| formula | symmetry | system | functional | remark | result |
|---|---|---|---|---|---|
| tetragonal BeSe | P4/nmm, #129 | Sb substituting for Se (Sb_Se), 1 in 16 | r2SCAN+D3(BJ) | - | a 3.619 Å; unit cell dimension c 5.730 Å; mean distance between the dopant and its 4 nearest neighbours 2.492 Å; atomic volume change ΔΩ/Ω0 1.829 % |
| cubic ZrN | - | Y substituting for Zr (Y_Zr), 1 in 16 | DFT-r2SCAN | - | a 4.602 Å; mean distance between the dopant and its 6 nearest neighbours 2.347 Å; atomic volume change ΔΩ/Ω0 1.062 % |
| tetragonal NiIrY2 | P4/mmm, #123 | Fe substituting for Ni (Fe_Ni), 1 in 8 | DFT-PBEsol | - | a 4.761 Å; unit cell dimension c 3.358 Å; mean distance between the dopant and its 8 nearest neighbours 2.903 Å; atomic volume change ΔΩ/Ω0 -0.113 % |
| rhombohedral RbBrF2 | R-3m, #166 | Cs substituting for Rb (Cs_Rb), 12.5% Cs | DFT-HSE06 | - | a 4.637 Å; unit cell dimension c 18.36 Å; mean distance between the dopant and its 6 nearest neighbours 3.023 Å; atomic volume change ΔΩ/Ω0 1.858 % |
| tetragonal Fe5USi3 | P4/mmm, #123 | In substituting for Si (In_Si) (8-fold site), 1 in 12 | DFT-PBEsol | doubtful | a 3.904 Å; unit cell dimension c 7.488 Å; mean distance between the dopant and its 8 nearest neighbours 2.548 Å; atomic volume change ΔΩ/Ω0 2.113 % |
| cubic GaIn2NaF6 | Fm-3m, #225 | - | DFT-r2SCAN | - | a 8.396 Å |
| orthorhombic HfTi3CN3 | Amm2, #38 | - | DFT-r2SCAN | - | a 3.076 Å; unit cell dimension b 8.674 Å; unit cell dimension c 6.146 Å |
| orthorhombic GeO2 | Ama2, #40 | P substituting for O (P_O) (site 2 of 3), 1 in 24 | DFT-HSE06 | - | a 8.843 Å; unit cell dimension b 9.084 Å; unit cell dimension c 5.103 Å; mean distance between the dopant and its 2 nearest neighbours 2.291 Å; atomic volume change ΔΩ/Ω0 1.773 % |
| tetragonal In3Au12Cr | P4/mmm, #123 | - | DFT-r2SCAN | - | a 4.187 Å; unit cell dimension c 16.48 Å |
| hexagonal AlBa2 | P-62m, #189 | Sn substituting for Al (Sn_Al) (3-fold site), 16.7% Sn | DFT-r2SCAN | - | a 9.065 Å; unit cell dimension c 5.557 Å; mean distance between the dopant and its 3 nearest neighbours 3.483 Å; atomic volume change ΔΩ/Ω0 0.299 % |
| monoclinic Hf2CsBr9 | P2/c, #13 | - | DFT-HSE06 | - | a 10.60 Å; unit cell dimension b 7.285 Å; unit cell dimension c 13.53 Å |
| Ru3Ir2Co | P-3m1 | - | DFT-PBEsol | - | a 2.659 Å; unit cell dimension c 12.91 Å |